Computed values

When a (11-20)-oriented In$_{2}$Al$_{3}$P$_{4}$Sb surface [R3m, #160] (6.1 Å thick film) is calculated with r2SCAN, the electron affinity χ is 4.78 eV.
We ran r2SCAN on a neutral N interstitial in Sr2Au [I4/mcm] (24-atom cell) and found that its maximum host-atom displacement is 0.300 Å.
We ran PBEsol on BaSrUNiO$_{6}$ [F-43m, #216] (remark: doubtful: the cell and its end members may not have kept one structure) and found that its excess enthalpy over a mechanical mixture of Fm-3m Ba$_{2}$UNiO$_{6}$ and Fm-3m Sr$_{2}$UNiO$_{6}$ is 3.904 meV per atom.
When a Tl-on-Al substitution (site 2 of 2) in Sc$_{12}$InAl$_{3}$ [P4/mmm, #123] (1 in every 6 substituted) is calculated with PET-OMat-S (machine-learned potential), the substitutional energy is 0.19 eV.